First-principles data

With r2SCAN, we obtain for vacancy-mediated ruthenium diffusion in TiSi (space group Pnma) (Ti-site substitution plus Ti vacancy, b < c < a cell convention) (remark: not checked against measurements; activation energies built on it missed their lab check) an energy barrier for migration parallel to [010] of 3.30 eV, an Em (3D), upper bound of 3.76 eV and a highest transition-state energy among the impurity hops, referenced to the ground-state impurity–vacancy complex of 2.73 eV.
With rev-vdW-DF2, we obtain for CH₃CHI on ethylbenzene-modified Ru(0001) (1.3 ethylbenzene molecules nm⁻²) (1.59 nm² cell, PhEt: ethylbenzene) (remark: this method missed its lab check on clean surfaces; an adsorbed state may be short-lived; the clean surface's cell may differ in width) a change in adsorption energy relative to the clean surface (positive = weaker binding) of 0.08 eV.